{"compound": "Y3In4AlN8", "space_group": "C222", "system": "+3% uniaxial strain along [100]", "method": "GGA-PBEsol", "longest distance from Al to its first shell of neighbours [Å]": 2.294, "mean transverse strain [%]": -0.668}
{"compound": "InGa3Al2N6", "space_group": "#8", "system": "[010] axis strained uniaxially by +2%", "method": "GGA-PBEsol", "longest distance from Al to its first shell of neighbours [Å]": 1.956, "mean transverse strain [%]": -0.513}
{"compound": "Al4O5", "space_group": "#63", "method": "GGA-PBEsol", "longest distance from Al to its first shell of neighbours [Å]": 1.956}
{"compound": "WRuCuAl", "space_group": "#47", "system": "P = 5 GPa", "method": "r²SCAN", "longest distance from Al to its first shell of neighbours [Å]": 3.042, "change in volume [%]": -2.052}
{"compound": "Pt3Ni3Al2", "space_group": "#47", "system": "biaxial ε∥ = +1.6%, (001) plane", "method": "GGA-PBE", "longest distance from Al to its first shell of neighbours [Å]": 2.765, "strain normal to the (001) plane [%]": -1.885}
{"compound": "AlB2N3", "space_group": "Cm", "system": "-1.2% biaxial strain in the (001) plane", "method": "rev-vdW-DF2", "longest distance from Al to its first shell of neighbours [Å]": 1.951, "strain normal to the (001) plane [%]": 1.367}
{"compound": "Ga2Al2SiO8", "space_group": "#12", "system": "biaxial ε∥ = +0.8%, (001) plane", "method": "GGA-PBE", "longest distance from Al to its first shell of neighbours [Å]": 2.023, "strain normal to the (001) plane [%]": -0.471}
{"compound": "GaAl3Sb4", "space_group": "#25", "system": "P = 2 GPa", "method": "GGA-PBEsol", "longest distance from Al to its first shell of neighbours [Å]": 2.831, "change in volume [%]": -5.852}
{"compound": "InGaAl2O6", "space_group": "Cm", "system": "-0.75% biaxial strain in the (010) plane", "method": "GGA-PBEsol", "longest distance from Al to its first shell of neighbours [Å]": 2.038, "strain normal to the (010) plane [%]": 0.472}
{"compound": "La2YAl3O9", "space_group": "#65", "system": "biaxial ε∥ = +2.4%, (001) plane", "method": "GGA-PBEsol", "longest distance from Al to its first shell of neighbours [Å]": 1.933, "strain normal to the (001) plane [%]": -1.564}
{"compound": "In2GaAlSb4", "space_group": "#25", "system": "[010] axis strained uniaxially by -1.5%", "method": "r²SCAN", "longest distance from Al to its first shell of neighbours [Å]": 2.691, "mean transverse strain [%]": 0.379}
{"compound": "AlNbAs2Cl2", "space_group": "P2/m", "system": "at 4 GPa", "method": "r2SCAN+D3(BJ)", "longest distance from Al to its first shell of neighbours [Å]": 2.539, "change in volume [%]": -8.564}
{"compound": "GaAlO3", "space_group": "#8", "system": "biaxial ε∥ = +1.5%, (001) plane", "method": "GGA-PBEsol", "longest distance from Al to its first shell of neighbours [Å]": 2.026, "strain normal to the (001) plane [%]": -0.837}
{"compound": "Ga5AlP5As", "space_group": "#8", "system": "biaxial ε∥ = +0.5%, (001) plane", "method": "LDA", "longest distance from Al to its first shell of neighbours [Å]": 2.495, "strain normal to the (001) plane [%]": -0.357}
{"compound": "GaAl2N3", "space_group": "#8", "system": "biaxial ε∥ = -1.5%, (010) plane", "method": "GGA-PBEsol", "longest distance from Al to its first shell of neighbours [Å]": 1.893, "strain normal to the (010) plane [%]": 1.040}
{"compound": "θ-Al2O3", "space_group": "C2/m", "system": "-2.4% uniaxial strain along [001]", "method": "GGA-PBEsol", "longest distance from Al to its first shell of neighbours [Å]": 1.991, "mean transverse strain [%]": 0.737}
{"compound": "YIn2Al2N5", "space_group": "#8", "system": "[010] axis strained uniaxially by -1%", "method": "GGA-PBE", "longest distance from Al to its first shell of neighbours [Å]": 1.979, "mean transverse strain [%]": 0.290}
{"compound": "NiAl5", "space_group": "#12", "system": "[100] axis strained uniaxially by -1.5%", "method": "GGA-PBE", "longest distance from Al to its first shell of neighbours [Å]": 2.969, "mean transverse strain [%]": 0.593}
{"compound": "In5AlN4P2", "space_group": "#8", "system": "[100] axis strained uniaxially by +3.6%", "method": "GGA-PBE", "longest distance from Al to its first shell of neighbours [Å]": 2.045, "mean transverse strain [%]": -1.031}
{"compound": "CoNiAl2", "space_group": "#10", "system": "biaxial ε∥ = -1.5%, (010) plane", "method": "GGA-PBEsol", "longest distance from Al to its first shell of neighbours [Å]": 2.732, "strain normal to the (010) plane [%]": 1.378}
{"compound": "Ga2AlAs3", "space_group": "#44", "method": "GGA-PBEsol", "longest distance from Al to its first shell of neighbours [Å]": 2.459}
{"compound": "In2GaAlAs2P2", "space_group": "Pmm2", "method": "LDA", "longest distance from Al to its first shell of neighbours [Å]": 2.445}
{"compound": "GaAlAs2", "space_group": "Cm", "system": "+1% biaxial strain in the (001) plane", "method": "r²SCAN", "longest distance from Al to its first shell of neighbours [Å]": 2.477, "strain normal to the (001) plane [%]": -0.726}
{"compound": "Nb4AlN5", "space_group": "#12", "system": "biaxial ε∥ = -3%, (100) plane", "method": "r²SCAN", "longest distance from Al to its first shell of neighbours [Å]": 2.039, "strain normal to the (100) plane [%]": 3.474}
{"compound": "Ga2AlSb3", "space_group": "#44", "system": "[100] axis strained uniaxially by -2%", "method": "GGA-PBEsol", "longest distance from Al to its first shell of neighbours [Å]": 2.670, "mean transverse strain [%]": 0.487}
{"compound": "In3AlSb4", "space_group": "#6", "system": "[100] axis strained uniaxially by +2%", "method": "GGA-PBE", "longest distance from Al to its first shell of neighbours [Å]": 2.765, "mean transverse strain [%]": -0.491}
{"compound": "Al4TeSeP2", "space_group": "Fmm2", "method": "GGA-PBEsol", "longest distance from Al to its first shell of neighbours [Å]": 2.676}
{"compound": "In2ScAlO6", "space_group": "#8", "system": "[100] axis strained uniaxially by -1%", "method": "GGA-PBE", "longest distance from Al to its first shell of neighbours [Å]": 2.232, "mean transverse strain [%]": 0.426}
{"compound": "MgInAlO4", "space_group": "Imma", "system": "-1.5% biaxial strain in the (001) plane", "method": "r²SCAN", "longest distance from Al to its first shell of neighbours [Å]": 1.968, "strain normal to the (001) plane [%]": 1.464}
{"compound": "NiAl7", "space_group": "#65", "system": "[100] axis strained uniaxially by -2%", "method": "GGA-PBE", "longest distance from Al to its first shell of neighbours [Å]": 3.185, "mean transverse strain [%]": 0.832}
{"compound": "CoCuAl", "space_group": "Pm", "system": "at 2.5 GPa", "method": "GGA-PBE", "longest distance from Al to its first shell of neighbours [Å]": 2.824, "change in volume [%]": -1.716}
{"compound": "CuAl2O2S2", "space_group": "#74", "system": "[010] axis strained uniaxially by +1%", "method": "GGA-PBEsol", "longest distance from Al to its first shell of neighbours [Å]": 1.954, "mean transverse strain [%]": -0.167}